First-principles data

At the harmonic transition-state theory on rev-vdW-DF2 level, HCOOH* → HCOO* + H* on EtCp-precovered Rh(211) (1.7 EtCp/nm²) (supercell area of 1.78 nm²) (remark: this method missed its lab check on clean surfaces' barriers; any barrier to entering the layer is left out) shows a base-10 logarithm of the reaction probability per incident gas molecule at 300 °C, if not blocked by the layer of 0.0. At the r2SCAN-D4//ωB97X-D3(BJ) level, gaseous WO (name: tungsten monoxide) (remark: includes a large, rough spin-orbit shift; a ground state's spin is unsure) shows an adiabatic electron affinity (EA_a) of 1.16 eV.